Calculated properties

DFT-r2SCAN predicts that intermetallic Ti4Fe3Ni [Pmmm] has an unscreened Drude plasma frequency ħω_p of 4.58 eV, a minimum Drude plasma frequency over polarization directions of 4.20 eV, a lowest volume plasmon energy Ep of 15.65 eV, a total solar absorptance of an opaque surface of 44 %, a VLT (10 nm film) of 22 % and a width of the energy range where the principal components of Re ε differ in sign of 0.00 eV.
DFT-HSE06 predicts that bismuth osmium oxide (Bi2OsO6) [P-1] has a largest sphere-integrated Os moment magnitude of 0.64 Bohr magnetons and a largest sphere-integrated O moment magnitude of 0.17 Bohr magnetons.
DFT-r2SCAN predicts that titanium tantalum carbide (Ti3TaC2) [R-3m] has a CIELAB lightness L* of 75, an a* value of 1, a CIELAB b* of 5 and a chroma C* of 5.
DFT-r2SCAN gives sodium palladium phosphide (Na6PdP2) [R-3m] a ΔE(VB1–VB2) of 0.00 eV.
DFT-r2SCAN gives intermetallic CaY3Rh8 [R3m] a mean Bader atomic volume of calcium of 12.4 Å3, a mean Bader atomic volume of yttrium of 14.7 Å3 and a mean Bader atomic volume of rhodium of 19.3 Å3.
r²SCAN shifted to the HSE06 gap predicts that calcium zirconium vanadium oxide (CaZrV2O8) [I-4m2] has a direct optical absorption onset E_onset at 1 μm⁻¹ of 4.38 eV, a calculated absorption edge offset above Eg of 0.40 eV, a direct optical absorption onset E_onset at 10 μm⁻¹ of 4.90 eV, a direct optical absorption coefficient α at λ = 589 nm of 0.00 per μm and a limiting efficiency of a 0.5-micrometre-thick solar cell based on the direct absorption spectrum of 0.0 %.
r²SCAN shifted to the HSE06 gap predicts that AgVO3 [Cmcm] has a refractive index n along [100] at λ = 589 nm of 2.18, a RI at 589 nm (along b) of 2.28 and a refractive index at 589 nm for light polarized along c of 2.16.
DFT-HSE06 gives rubidium platinum arsenide (Rb2PtAs2) [Cmcm] a calculated Eg^dir of 1.20 eV, a calculated SOC-corrected band gap of 1.15 eV and a calculated SOC-corrected minimum direct gap of 1.17 eV.
DFT-r2SCAN gives lanthanum nickel arsenide (LaNi6As4) [P-6m2] an intraband plasma frequency of 3.24 eV, a root mean square (RMS) electron velocity on the Fermi surface of 3.66 ×10⁵ m/s, an interconnect figure of merit ρλ of 18.0 ×10⁻¹⁶ Ω m², a smallest intraband plasma frequency of 2.80 eV, a maximum plasma frequency of 3.98 eV and a ρλ along the most favorable axis of 12.2 ×10⁻¹⁶ Ω m².
DFT-r2SCAN gives intermetallic LaZnGa4 [P6/mmm] a Ga–Ga nearest-neighbor distance of 2.59 Å, a minimum zinc–gallium bond distance d_min of 2.93 Å and a minimum lanthanum–gallium bond distance d_min of 3.28 Å.
r²SCAN+rVV10 predicts that Cs2PbBr3Cl [Immm] has a 5p orbital population per Cs atom (occupied states) of 6.0, a band center ε_5p − E_VBM of occupied Cs states of -7.84 eV, a 6s orbital population per Pb atom (occupied states) of 1.9, a band center ε_6s − E_VBM of occupied Pb states of -6.70 eV, a 6p orbital population per Pb atom (occupied states) of 1.4 and a 4p orbital population per Br atom (occupied states) of 5.6.
DFT-r2SCAN gives intermetallic La2Cu3Zn4Ga [P-4m2] an enthalpy of formation of -0.31 eV atom⁻¹.
DFT-r2SCAN predicts that La2Cu2O5 [C2/c] has a modulus of rigidity (G) of 61.4 GPa, an elastic modulus of 161 GPa, a Poisson's coefficient ν of 0.31, a density ρ of 6.93 g cm⁻³, a B of 142 GPa and a universal anisotropy factor AU of 0.13.
DFT-r2SCAN gives platinum sulfide (PtS2) [Pnma] a 5d orbital population per Pt atom (occupied states) of 8.2, a band center ε_5d − E_VBM of occupied Pt states of -4.40 eV, a 3p orbital population per S atom (occupied states) of 4.4 and a band center ε_3p − E_VBM of occupied S states of -3.71 eV.
DFT-r2SCAN predicts that TaNi2B4 [Immm] has an unscreened Drude plasma frequency ħω_p of 4.15 eV, a minimum Drude plasma frequency over polarization directions of 2.78 eV, a lowest volume plasmon energy Ep of 23.41 eV, a total solar absorptance of an opaque surface of 47 %, a VLT (10 nm film) of 24 % and a width of the energy range where the principal components of Re ε differ in sign of 0.00 eV.
DFT-r2SCAN predicts that Na2CdInO4 [P2/m] has a Curie temperature of 217 K, a mean-field critical temperature of 322 K, a θCW of 322 K and a magnon energy bandwidth of 919 meV.